Crystal, Symmetry, System, Theory, Lowest optical-branch frequency at the BZ center (negative for an imaginary mode) [cm^-1]
kesterite Ag2ZnSnTe4, -, +2.25% (001) biaxial strain, PET-OMat-S (machine-learned potential), 30.73
magnesium iodide (MgI2), "R-3m, #166", -, LDA, 67.33